crystal & symmetry & case & theory & remark & E_surf [J/m2] \\
\hline
(001)-oriented Ge2Mo2Si8W3 surface & C2/m & 11.4 Å film & DFT (LDA) & doubtful: it includes the strain energy of another functional's geometry & 2.64 \\
(001)-oriented Mo8TaW3 surface & Immm & 4.7 Å film & PET-MAD-S 1.6 (machine-learned potential) & - & 3.71 \\
(110)-oriented Bi3CuO6 surface & P2/m & 12.6 Å film & DFT-HSE06 & - & 0.32 \\
(11-20)-oriented Al4AsP3 surface & P3m1 & 9.7 Å film & DFT-HSE06 & - & 0.84 \\
(110)-oriented B6Yb surface & Pm-3m & 5.8 Å film & DFT-PBEsol & - & 3.18 \\
(110)-oriented Pt2ScSi surface & Cmcm & 3.4 Å film & DFT-r2SCAN & - & 1.62 \\
(010)-oriented InNbO4 surface & P2/c & 17.4 Å film & DFT-r2SCAN & - & 0.90 \\
(010)-oriented Ga2InP2Sb surface & Cm & 8.2 Å film & vdW-DF & doubtful: it includes the strain energy of another functional's geometry & 0.56 \\
(100)-oriented Br5Cs2FRe surface & I4mm & 7.5 Å film & SevenNet-l3i5 (machine-learned potential) & not the ground state & 0.03 \\
Al2Si2O7 & P21/c & (010) surface, 9.3 Å film & MS0 & doubtful: it includes the strain energy of another functional's geometry & 1.16 \\
PtPd2Ag6 & C2/m & (100) surface, 12.7 Å film & PET-OMat-S (machine-learned potential) & - & 1.10 \\
(11-20)-oriented C2Hf4InSb surface & P-6m2 & 6.7 Å film & DFT-r2SCAN & - & 1.98 \\